First-principles data

Task: estimate the PBE+D3 result for a (001)-oriented Al₄Cu surface in C2/m, No. 12 (thickness t = 5.9 Å).
Answer: DOS near E_F (about ±0.2 eV) 0.403 states/eV per atom

Q: What does PBE give for a (100)-oriented Os₂LuSi₂ surface in I4/mmm, No. 139 (thickness t = 6.2 Å)?
A: The DOS near E_F (about ±0.2 eV) is 0.765 states/eV per atom.

Task: estimate the PBEsol result for a (100)-oriented platinum digermanide surface in Pnnm, No. 58 (thickness t = 11.6 Å).
Answer: DOS near E_F (about ±0.2 eV) 0.500 states/eV per atom

Task: estimate the PBE result for V₄ScN₅ in P4/mmm, No. 123.
Answer: DOS near E_F (about ±0.2 eV) 0.601 states/eV per atom

Q: What does PBE give for a (100)-oriented MoZrTe₈ surface in P422, No. 89 (thickness t = 6.6 Å)?
A: The DOS near E_F (about ±0.2 eV) is 0.632 states/eV per atom.

Q: What does PBE give for the (010) surface of C54 TiGe2 in Fddd (10.7 Å film)?
A: The DOS near E_F (about ±0.2 eV) is 0.535 states/eV per atom.

Task: estimate the PBE result for a (101̄0)-oriented stage-1 LiC₆ surface (thickness t = 7.5 Å).
Answer: DOS near E_F (about ±0.2 eV) 0.302 states/eV per atom

Task: estimate the PBEsol result for WHfN₂ in P6̄m2, No. 187.
Answer: DOS near E_F (about ±0.2 eV) 0.168 states/eV per atom and avg. Fermi velocity v_F 2.813 10⁵ m/s

Task: estimate the PBEsol result for the (111) surface of fluorite-type PtSn2 in Fm-3m (7.6 Å film).
Answer: DOS near E_F (about ±0.2 eV) 0.517 states/eV per atom

Task: estimate the r2SCAN result for zirconium monochloride in R3̄m, No. 166 (remark: doubtful).
Answer: DOS near E_F (about ±0.2 eV) 0.212 states/eV per atom

Q: What does r2SCAN give for a (010)-cut slab of titanium monosilicide (~9 Å thick, outermost Si replaced by Al)?
A: The DOS near E_F (about ±0.2 eV) is 0.717 states/eV per atom.

Q: What does rev-vdW-DF2 give for the (10-10) surface of HfTaC2 in R-3m (5.5 Å film)?
A: The DOS near E_F (about ±0.2 eV) is 0.570 states/eV per atom.

Task: estimate the MS2 result for a (110)-cut slab of copper (~8 Å thick, outermost Cu replaced by Au).
Answer: DOS near E_F (about ±0.2 eV) 0.326 states/eV per atom

Task: estimate the PBEsol result for WNb in Cmme, No. 67.
Answer: DOS near E_F (about ±0.2 eV) 0.643 states/eV per atom

Q: What does PBEsol give for a (100)-oriented D023 hafnium trialuminide surface in I4/mmm, No. 139 (thickness t = 10.0 Å)?
A: The DOS near E_F (about ±0.2 eV) is 0.412 states/eV per atom.

Q: What does PBEsol give for a (001) film of Fe (about 7 Å thick)?
A: The DOS near E_F (about ±0.2 eV) is 1.121 states/eV per atom, the spin polarization near E_F is -40.02 % and the maximum local spin moment is 2.940 μB.